{"formula": "amorphous SiO2 with 4.1 OH per nm²", "case": "reaction C2H3O2* + NH3 → AcOH + NH2* at a full inhibitor layer of acetic acid (bound by AcOH + OH* → C2H3O2* + H2O; 3.4 per nm²), 1.45 nm² cell", "xc": "rev-vdW-DF2//r2SCAN+rVV10", "remark": "r2SCAN+rVV10 missed its lab check on layers' densities and losses; a higher saddle may lie on the way; one patch of a glass that a learned potential made; the slab has a lower form", "activation energy Ea referenced to the adsorbed state [eV]": 0.79, "transition-state energy relative to the separated reactants [eV]": 0.28}
{"formula": "Si(001)-(2×1):H surface with SB steps of the rebonded type, bare only at the reaction site", "case": "reaction GeH3SiH3(g) → GeH2SiH3* + H* (dissociative adsorption) at two neighbouring rebonded atoms at a step's foot (bare Si and bare Si), 4.73 nm² cell", "xc": "HSE06-D3(BJ)//r2SCAN+rVV10", "remark": "r2SCAN+rVV10 missed its lab check on barriers", "Ea (relative to the adsorbed state) [eV]": 0.02, "transition-state energy relative to the separated reactants [eV]": -0.63, "barrier for the reverse reaction [eV]": 2.29, "overall energy barrier (largest rise from any state to a later one) [eV]": 0.02}